[r2SCAN+U] yaroshevskite (Cl2Cu9O18V4): avg. Bader vol. (Cu) = 10.6 Å3, avg. Bader vol. (V) = 7.5 Å3, avg. Bader vol. (O) = 14.0 Å3, avg. Bader vol. (Cl) = 30.5 Å3
[r2SCAN+rVV10] C14H14Cl2CuN2 (P-1): avg. Bader vol. (N) = 12.2 Å3, avg. Bader vol. (H) = 6.3 Å3, avg. Bader vol. (Cu) = 13.2 Å3, avg. Bader vol. (C) = 10.1 Å3, avg. Bader vol. (Cl) = 32.8 Å3
[r2SCAN meta-GGA] PdSi2SrZn (I-4m2): avg. Bader vol. (Sr) = 17.4 Å3, avg. Bader vol. (Pd) = 21.0 Å3, avg. Bader vol. (Zn) = 15.1 Å3, avg. Bader vol. (Si) = 19.5 Å3
[r2SCAN meta-GGA] NTi3Zn (Cmcm): avg. Bader vol. (Ti) = 11.5 Å3, avg. Bader vol. (Zn) = 21.5 Å3, avg. Bader vol. (N) = 11.6 Å3
[r2SCAN meta-GGA] Ca2Pt3Si4Zr (P-4m2): avg. Bader vol. (Ca) = 13.2 Å3, avg. Bader vol. (Zr) = 14.6 Å3, avg. Bader vol. (Pt) = 26.6 Å3, avg. Bader vol. (Si) = 16.0 Å3
[r2SCAN+rVV10] C17H15NO2S (P-1): avg. Bader vol. (C) = 10.1 Å3, avg. Bader vol. (H) = 6.3 Å3, avg. Bader vol. (O) = 15.2 Å3, avg. Bader vol. (N) = 13.8 Å3, avg. Bader vol. (S) = 26.1 Å3
[r2SCAN meta-GGA] Ruddlesden-Popper IrO4Sr2: avg. Bader vol. (Sr) = 16.4 Å3, avg. Bader vol. (Ir) = 11.8 Å3, avg. Bader vol. (O) = 13.1 Å3
[r2SCAN+rVV10] I6Mg2Sn (C2/m): avg. Bader vol. (Mg) = 6.6 Å3, avg. Bader vol. (Sn) = 24.6 Å3, avg. Bader vol. (I) = 48.6 Å3
[r2SCAN meta-GGA] MoNbRuV (P4mm): avg. Bader vol. (Nb) = 13.6 Å3, avg. Bader vol. (V) = 10.4 Å3, avg. Bader vol. (Mo) = 17.4 Å3, avg. Bader vol. (Ru) = 18.8 Å3
[r2SCAN meta-GGA] CuNi3Rh3 (P6_3/m): avg. Bader vol. (Ni) = 10.8 Å3, avg. Bader vol. (Rh) = 14.5 Å3, avg. Bader vol. (Cu) = 10.4 Å3
[r2SCAN+rVV10] Ra3Se8V2 (R-3m): avg. Bader vol. (Ra) = 31.6 Å3, avg. Bader vol. (V) = 10.6 Å3, avg. Bader vol. (Se) = 35.2 Å3
[r2SCAN+U] Fe7O15Ti3 (Cc): avg. Bader vol. (Fe) = 8.4 Å3, avg. Bader vol. (Ti) = 7.0 Å3, avg. Bader vol. (O) = 12.0 Å3